Co2FeW (P4/mmm, #123) by HISS -> density of states within about 0.4 eV of the Fermi level 0.200 states/eV per atom
SnLa2CaN (P2/m, #10), substitutional manganese on the tin site (Mn_Sn), 1 of 6 replaced by DFT-r2SCAN -> density of states within about 0.4 eV of the Fermi level 0.432 states/eV per atom, spin polarisation near the Fermi level -15.05 %, net spin moment of the cell 3.917 μB, largest spin moment on one atom 4.828 μB
rock salt indium monophosphide (Fm-3m, #225), substitutional iron on the indium site (Fe_In), 6.25% Fe substitution by DFT-HSE06 -> density of states within about 0.4 eV of the Fermi level 0.372 states/eV per atom
Ni3Ca2P4 (P-4m2, #115), neutral nickel antisite on the phosphorus site (Ni_P) (5-fold site), 36-atom simulation cell by DFT-PBEsol -> density of states within about 0.4 eV of the Fermi level 0.540 states/eV per atom
Hf9Zr3N5F (Cm), middle pair by HISS -> density of states within about 0.4 eV of the Fermi level 0.326 states/eV per atom
FeAg3F7 (Cmmm) by DFT-HSE06 (remark: not the ground state) -> density of states within about 0.4 eV of the Fermi level 0.106 states/eV per atom, spin polarisation near the Fermi level 100 %, largest spin moment on one atom 4.258 μB
Sn3Si5Ge8 (R3m), P substituting for Ge (site 4 of 8), 12.5% P by rev-vdW-DF2 -> density of states within about 0.4 eV of the Fermi level 0.140 states/eV per atom
Al2GaY (P4/mmm, #123), substitutional indium on the aluminum site (In_Al), 1 of 16 replaced by LDA (VWN) -> density of states within about 0.4 eV of the Fermi level 0.356 states/eV per atom
SrAl2Ge2 (Fmmm) by WC -> density of states within about 0.4 eV of the Fermi level 0.245 states/eV per atom
Bi4Ti3Ca (Fmmm, #69), substitutional zirconium on the calcium site (Zr_Ca), 1 of 4 replaced by r²SCAN+rVV10 -> density of states within about 0.4 eV of the Fermi level 0.469 states/eV per atom
Ga4YLaCa2Si2Ge2 (C2/m, #12) by DFT-HSE06 -> density of states within about 0.4 eV of the Fermi level 0.301 states/eV per atom, energy of mixing from Ca2LaYGa4Si4 and Ca2LaYGa4Ge4 in the C2/m structure 3.573 meV/atom
VNb3N5 (Cm, #8) by DFT-r2SCAN -> density of states within about 0.4 eV of the Fermi level 0.334 states/eV per atom, energy of mixing from Nb4N5 and V4N5 in the I4/m structure 16.75 meV/atom
Cu3SbS4 (Pmn2_1, #31) by WC -> density of states within about 0.4 eV of the Fermi level 0.293 states/eV per atom
GaNiZr4 (I422, #97), neutral gallium antisite on the nickel site (Ga_Ni), 24-atom simulation cell by DFT-r2SCAN -> density of states within about 0.4 eV of the Fermi level 1.066 states/eV per atom
Pt2SSe2Te (Pm, #6), neutral selenium self-interstitial (Se_i), 24-atom simulation cell by r²SCAN+D3(BJ) -> density of states within about 0.4 eV of the Fermi level 0.242 states/eV per atom
Mn4TiZr (P-3m1, #164) by DFT-PBEsol -> density of states within about 0.4 eV of the Fermi level 1.347 states/eV per atom
TiNbMo14 (Cmmm), neutral Mo vacancy (site 6 of 6), 32-atom cell by r²SCAN-L -> density of states within about 0.4 eV of the Fermi level 0.652 states/eV per atom
In8Ag4La (C2/m, #12), substitutional platinum on the silver site (Pt_Ag) (site 2 of 2), 12.5% Pt substitution by WC -> density of states within about 0.4 eV of the Fermi level 0.354 states/eV per atom
CaCuO2 (P4/mmm), Cl substituting for O, 1 in 16 by DFT-r2SCAN -> density of states within about 0.4 eV of the Fermi level 0.162 states/eV per atom
Zr3HfSeTe7 (Pm, #6), neutral missing tellurium atom (v_Te) (site 2 of 7), 24-atom simulation cell by SCAN+rVV10 -> density of states within about 0.4 eV of the Fermi level 0.401 states/eV per atom
AlRh4La2Ge3 (P-4m2, #115) by optB86b-vdW -> density of states within about 0.4 eV of the Fermi level 0.649 states/eV per atom
WGe2 (tungsten digermanide) (I4/mmm, #139), substitutional zirconium on the tungsten site (Zr_W), 1 of 9 replaced by rVV10 -> density of states within about 0.4 eV of the Fermi level 0.300 states/eV per atom
Zr5Sb3 (P6_3/mcm, #193), neutral zirconium self-interstitial (Zr_i), 32-atom simulation cell by TPSS -> density of states within about 0.4 eV of the Fermi level 0.744 states/eV per atom
YPtPdIn (P63mc), neutral Pd interstitial, 32-atom cell by r²SCAN+SOC -> density of states within about 0.4 eV of the Fermi level 0.479 states/eV per atom